Calculated properties

crystal; symmetry; method; ΔHf [eV atom⁻¹]; experiment
Pd4SbTe6I; P3m1; r2SCAN+rVV10; -0.33; -
DyHCl; P4/nmm; DFT-r2SCAN; -1.42; -
Sr5Rh16O32; Cm; DFT-r2SCAN; -1.32; -
Ta3RhGe2C; F-43m; DFT-r2SCAN; -0.34; -
Mg2Ti3Pd17Au6; P4/mmm; DFT-r2SCAN; -0.49; -
CeHfO4; I4_1/a; DFT-r2SCAN; -3.69; -
Rh2FeGa; P21; DFT-r2SCAN; -0.37; -
InAs3O9; Pna2_1; DFT-r2SCAN; -1.36; -
Ca4In7RhO16; Pm; DFT-r2SCAN; -2.18; -
Pd7Al13; P3m1; DFT-r2SCAN; -0.68; -
Zr4NbMo12SbO48; P31m; r2SCAN+rVV10; -2.39; -
Sr6Bi3O; Cmc21; r2SCAN+rVV10; -1.36; -
Na7Li; P4/nmm; DFT-r2SCAN; 0.01; -
NbMo3O11; P2_1/c; r2SCAN+rVV10; -2.28; -
magnesium silicon diphosphide; Pmc2_1; DFT-r2SCAN; -0.48; -
Mg2ZnO3; Cmc21; r2SCAN+rVV10; -2.50; -
Be3AlPON4; P21; r2SCAN+rVV10; -1.67; -
Ag7Nb8O24; R3; DFT-r2SCAN; -2.11; -
TcIrAl3; I4mm; revTPSS; -0.58; -
LiMnVO4; Cmcm; r2SCAN+U; -2.38; -
SrFeN2; P-1; r2SCAN+rVV10; -0.62; -
In5Zr5Nb4N6; P3m1; DFT-r2SCAN; -1.06; -
CdSc2Ga4TiO12; P-1; DFT-r2SCAN; -2.61; -
MgRhGa2; Cmcm; DFT-r2SCAN; -0.53; -
KMo14Sb4; P4/mmm; DFT-r2SCAN; -0.02; -
Y2Hf3N6; C2/m; DFT-HSE06; -1.75; -
Ba3Sr2Sc4NbO13; P4/mmm; DFT-r2SCAN; -3.37; -
Ni2Ge; P4/nmm; revTPSS; -0.32; Ni2Ge (Pnma): formation enthalpy -26.3 kcal/mol (298 K)
Li3CuF6; Ia-3; r2SCAN+U; -2.57; -
Nb3O7F; Cmmm; r2SCAN+rVV10; -2.99; -
NaErSiO4; Pnma; DFT-HSE06; -3.10; -
NaSr2AsO4; Pmn2_1; DFT-r2SCAN; -2.39; -